{"formula": "theta-Al₂O₃", "case": "Ga(Al)-V(O) pair, charge -1, spin 1/2, on the Al site with 4 O at a mean 1.77 Å and the O site with 3 Al at a mean 1.79 Å, about C1 symmetry, nucleus: Al with 5 O at 1.89 to 2.05 Å, with the most spin", "xc": "PBEsol on HSE06 geometries", "remark": "the sign means little, as η is near 1", "²⁷Al quadrupolar coupling constant [MHz]": -3.15}